r2SCAN gives Ag6GaSb (space group Pmm2, orthorhombic) (-0.75% uniaxial strain parallel to [100]) a density of states within about 0.2 eV of the Fermi level of 0.276 states/eV per atom, an energy relative to the unstrained cell of 0.269 meV/atom and a uniaxial stress, positive in tension of -0.534 GPa.

LDA gives PbHgTe2 (space group R-3m, rhombohedral) a density of states within about 0.2 eV of the Fermi level of 0.301 states/eV per atom, a mean Fermi velocity of 6.966 10⁵ m/s, a shear modulus (Hill average) of 20.46 GPa, a Young's modulus (Hill average) of 55.40 GPa, an elastic constant C11 of 88.92 GPa and an elastic constant C12 of 50.52 GPa.